Task: estimate the scalar-relativistic r²SCAN result for an isolated pair of neutral S and Sr atoms (lowest electronic state found).
Answer: HOMO energy at 0.2 Å -5.77 eV, HOMO energy at 0.25 Å -6.62 eV, HOMO energy at 0.3 Å -6.70 eV, HOMO energy at 0.35 Å -5.44 eV, HOMO energy at 0.4 Å -4.59 eV and HOMO energy at 0.45 Å -3.91 eV

Q: What does LAK on r²SCAN geometries give for an O atom (bonded to 3 In and 1 Zn; 2.89 Å from the defect) at an O vacancy (charge 0; the missing O was bonded to 4 In; nearest metals In at 1.6 Å, In at 2.0 Å, In at 2.2 Å, In at 2.6 Å and Ga at 3.7 Å) in amorphous In-Ga-Zn-O (In:Ga:Zn = 4:1:1) (remark: such values missed their lab check; a learned potential made the glass; it may ionize in a larger cell)?
A: The NQCC C_Q for ¹⁷O is 1.25 MHz.

Task: estimate the rev-vdW-DF2 result for CH<sub>3</sub>Br(ads) on nitrogen-terminated ε-TaN(10-11) (remark: this method missed its lab check).
Answer: E<sub>ads</sub> (negative if bound) -1.27 eV and formation energy w.r.t. CH<sub>4</sub>(g) + HBr(g) + H<sub>2</sub>(g) -0.51 eV

Task: estimate the HSE result for magnesium incorporated on the hafnium sublattice in monoclinic hafnium dioxide [P2<sub>1</sub>/c] (charge -1, spin 1/2, about C1 symmetry, nucleus: Hf with 7 O at 2.03 to 2.22 Å, 2.16 Å from the atom with the most spin) (remark: this charge is never the stable one; the isotropic part lacks core polarization).
Answer: smallest-magnitude principal value of the ¹⁷⁷Hf hyperfine tensor -18.2 MHz, ¹⁷⁷Hf HFC principal value A<sub>ii</sub> (second largest in magnitude) -18.9 MHz and principal component of A(¹⁷⁷Hf) with the largest absolute value -21.2 MHz

Q: What does transition-state theory on ωB97M-V//r²SCAN+rVV10 give for the reaction [C5H13O2Si]* + Ru(tmm)(CO)3 → [C5H13O2Si]Ru(tmm)(CO)2* + CO (Ru(tmm)(CO)3 = tricarbonyl(trimethylenemethane)ruthenium) at a full inhibitor layer of trimethoxy(propyl)silane (bound by Si(nPr)(OMe)3 + H* → SiC5H13O2* + CH4O; 1.6 per nm²), less one molecule per cell, on amorphous Ta<sub>2</sub>O<sub>5</sub> surface with an OH density of 4.7 nm⁻² (1.27 nm² cell, gas at 10 Pa) (remark: not checked against measurements; an unconfirmed saddle; one patch of a glass that a learned potential made; the slab has a lower form; with estimated vibrations)?
A: The base-10 logarithm of the per-site net rate in s⁻¹ at 150 °C, assuming no competing reactions is -15.2, the base-10 logarithm of the per-site net rate in s⁻¹ at 250 °C, assuming no competing reactions is -12.5 and the base-10 logarithm of the per-site net rate in s⁻¹ at 350 °C, assuming no competing reactions is -10.6.

Q: What does HSE06 on r²SCAN+rVV10 geometries give for Sc-substituted polar orthorhombic Hf<sub>0.5</sub>Zr<sub>0.5</sub>O<sub>2</sub> with Sc on 6.25% of cation sites and 1.56% of the O sites vacant to compensate it ((001) film at -1% biaxial strain, one quasi-random Hf15Zr15Sc2O63 cell, uniform polarization reversal with oxygen crossing the cation planes, through Pbcm) (remark: not checked against measurements)?
A: The polarization switching barrier is 173.0 meV per formula unit.

Q: What does rev-vdW-DF2 give for surface-bound Al(CH<sub>3</sub>)Cl on aluminum-terminated θ-CuAl<sub>2</sub>(001) (remark: this method missed its lab check)?
A: The E<sub>f</sub> (vs. Al(s), CH<sub>4</sub>(g), HCl(g), H<sub>2</sub>(g)) is -1.45 eV.

Task: estimate the HSE06 on r²SCAN geometries result for an O atom (bonded to 4 Zn; 3.54 Å from the defect) at an O vacancy holding two H (charge +2; as one H on metal and a hydroxyl; the missing O was bonded to 2 Ga and 1 Zn; nearest metals Ga at 1.4 Å, Zn at 1.9 Å, Ga at 2.3 Å, Zn at 3.6 Å and Zn at 3.6 Å) in non-crystalline Ga-Zn oxide of metal composition Ga:Zn = 1:5 (remark: such values missed their lab check; a learned potential made the glass; includes a lasting rearrangement of the glass; the sign means little, as η is near 1).
Answer: NQCC C_Q for ¹⁷O -2.37 MHz

Task: estimate the r²SCAN result for the metal atom (of those within 4 Å) whose 1s level changes most at interstitial H (charge +1) in glassy InGaZnO<sub>4</sub> (remark: such values missed their lab check; a learned potential made the glass; some sites aren't minima in HSE06; some sites include a lasting rearrangement of the glass).
Answer: mean absolute ⁶⁷Zn NQCC (C_Q) across 25 sites where that atom is Zn 23.1 MHz, smallest absolute ⁶⁷Zn quadrupole coupling constant C_Q among 25 sites occupied by Zn 8.6 MHz, greatest magnitude of C_Q = e²qQ/h for ⁶⁷Zn among 25 sites where the species is Zn 43.0 MHz, variability (1 SD) in the magnitude of the ⁶⁷Zn QCC (C_Q) across 25 Zn-occupied sites 8.1 MHz, size of the quadrupole coupling C_Q of ⁶⁷Zn (mean over the 16 sites where it's bonded to 4 O) 26.2 MHz and size of the quadrupole coupling C_Q of ⁶⁷Zn (mean over the 8 sites where it's bonded to 5 O) 15.6 MHz

Q: What does r²SCAN ΔSCF on HSE06 geometries give for an O atom (bonded to 1 Si at 1.57 Å and 1 Hf at 1.95 Å with an angle of 165°; 2.6 Å from the defect's centre; 0.7 Å into the amorphous SiO2 from the interface) at an O vacancy (charge -2; 1.8 Å into the monoclinic HfO2 from the interface) in a stack of monoclinic HfO2(001) on amorphous SiO2 (remark: atoms' shifts narrowly missed their lab check; one small model of the interface)?
A: The O 1s chemical shift relative to the same atom in the absence of the defect is -0.59 eV.

Q: What does PBE0-D3(BJ)//ωB97X-D3(BJ) give for the gas-phase dissociative ionization e⁻ + Sb(iPr)Cl2 → Sb(iPr)Cl⁺ + Cl + 2 e⁻ (remark: not checked against measurements)?
A: The 0 K thermochemical threshold energy is 11.13 eV.

Task: estimate the PBE0-D3(BJ)//ωB97X-D3(BJ) result for the gas-phase dissociative ionization e⁻ + dmp → (CH3)2NCH2CHCH2⁺ + H + 2 e⁻ (parent molecule: 3-dimethylaminopropyl radical) (remark: not checked against measurements).
Answer: 0 K thermochemical threshold energy 8.99 eV

Q: What does scalar-relativistic r²SCAN give for a pair of neutral H and Na atoms in vacuum (lowest electronic state found, positive if the Na end is positive)?
A: The dipole moment function μ(R) at R = 0.6 Å is 2.16 D, the dipole moment function μ(R) at R = 0.7 Å is 2.65 D, the dipole moment function μ(R) at R = 0.8 Å is 3.17 D, the dipole moment function μ(R) at R = 0.9 Å is 3.66 D, the dipole moment function μ(R) at R = 1 Å is 4.07 D and the dipole moment function μ(R) at R = 1.1 Å is 4.41 D.

Task: estimate the ωB97M-V/C-PCM//B3LYP-D4 result for the cleavage of the B–O bond by aqueous OH⁻ in the B(OH)<sub>2</sub>-OB(OH)<sub>2</sub> cluster model of B<sub>2</sub>O<sub>3</sub> (3 further explicit waters, etchant at 1 mol/L, associative path) (remark: this method missed its lab check; the change with temperature is unreliable).
Answer: per-bond log10 TST rate (rate in s⁻¹) for 1 M etchant at T = 80 °C 5.9

Task: estimate the r²SCAN result for the carbon-oxygen pair (C<sub>i</sub>–O<sub>i</sub>) in 4H-carborundum (4H polytype, charge 0, on the C site with 4 Si at 1.88 to 1.90 Å).
Answer: Bader partial charge q on one carbon atom lying 3.3 Å from the defect center -2.72 e, Bader partial charge q on one carbon atom lying 3.4 Å from the defect center -2.72 e, Bader partial charge q on one silicon atom lying 3.4 Å from the defect center 2.76 e, Bader partial charge q on one carbon atom lying 3.7 Å from the defect center -2.75 e and Bader partial charge q on one carbon atom lying 4.9 Å from the defect center -2.73 e

Task: estimate the B2GP-PLYP-D3(BJ)//ωB97X-D3(BJ) result for the gas-phase dissociative electron attachment e⁻ + dmap → CH2NMe2⁻ + MeCHO (parent molecule: 1-dimethylamino-2-propoxyl radical) (remark: not checked against measurements).
Answer: 0 K thermochemical threshold energy 0.18 eV

Q: What does r²SCAN give for a technetium substitutional in diamond cubic elemental silicon [Fd-3m] (in its lowest form at each charge)?
A: The (0/-1) CTL above the VBM is 0.19 eV, the d(E<sub>T</sub> − E<sub>V</sub>)/dp, 0/-1 level is -10 meV/GPa and the d[E<sub>C</sub> − ε(0/-1)]/dP is -7 meV/GPa.
In the lab, Si (Fd-3m) shows a defect level below the conduction band of 0.07 eV (for Tc, acceptor).

Task: estimate the ωB97X-D3(BJ) result for gaseous SbCl3(NH3)⁻ (doublet, in loosely held pieces, anion of: amminetrichloroantimony).
Answer: net Hirshfeld charge on the Sb atom 0.22 e, lowest Hirshfeld (stockholder) charge at any one chlorine centre -0.45 e, most positive Hirshfeld charge on a single Cl atom -0.25 e, spin population (Hirshfeld) of the antimony atom 0.81, lowest Hirshfeld spin population on a single Cl atom 0.05 and most positive spin population of an individual chlorine atom from Hirshfeld analysis 0.06

Q: What does r²SCAN+rVV10 on rescaled r²SCAN geometries give for C at a vacancy trap site in wolfram [Im-3m] (C next to 5 W, including the vacancy's formation, C taken from diamond) (remark: not checked against measurements)?
A: The E<sub>sol</sub> (no ZPE) is 3.59 eV.

Task: estimate the a collision-limit estimate on CCSD(T)//PBE0-D3(BJ) result for the gas-phase reaction Co(MeCp)(C4H6) → Co(MeCp) + butadiene (C4H6: butadiene) (remark: not checked against measurements; a large T1 diagnostic; the program warned about an electronic state).
Answer: upper limit of log10 k∞ (k∞ in s⁻¹) at 200 °C -15.9, upper limit of log10 k∞ (k∞ in s⁻¹) at 300 °C -9.5 and upper limit of log10 k∞ (k∞ in s⁻¹) at 400 °C -5.0

Task: estimate the RPBE//r²SCAN+rVV10 result for the reaction Al* + 3 F* + 3 HCOOH(g) → Al vacancy + Al(HCOO)3(g) + 3 HF(g) at a top Al atom (originally bonded to 2 O and 2 F) on non-crystalline Al<sub>2</sub>O<sub>3</sub> with 7.2 F atoms per square nanometre (1.11 nm² cell) (remark: r2SCAN+rVV10 missed its lab check on which materials etch; one patch of a glass that a learned potential made; the surface is metastable, as it has a lower form).
Answer: overall energy of reaction per atom etched 2.13 eV

Task: estimate the HSE06 on r²SCAN geometries result for an O atom (bonded to 1 In and 3 Zn; 3.34 Å from the defect) at interstitial H (charge +1; as a hydroxyl; nearest metals In at 2.6 Å, In at 2.7 Å, In at 2.8 Å, Ga at 2.8 Å and In at 2.9 Å) in amorphous In-Ga-Zn-O (In:Ga:Zn = 3:1:2) (remark: such values missed their lab check; a learned potential made the glass; the sign means little, as η is near 1).
Answer: NQCC C_Q for ¹⁷O 2.07 MHz

Q: What does HSE06-D3(BJ)//r²SCAN+rVV10 give for the reaction H2(g) → H* + H* (dissociative adsorption; H goes to the Al adatom and H to the N rest atom) at an adatom and the nearest rest atom (bare Al and bare N) on clean AlN(000-1)-(2×2) surface with Al adatoms (1.00 nm² cell) (remark: not checked against measurements)?
A: The pre-reaction adsorption energy, negative when bound is -0.25 eV and the reaction energy relative to the separated reactants is -2.73 eV.

Q: What does DD-RSH-CAM give for Br on O's site in α-quartz SiO2 [P3221] (remark: a charge may not be stable; this method missed its lab check on levels)?
A: The luminescence band width at 300 K for capture of a hole by the defect with charge 0 is 1.16 eV.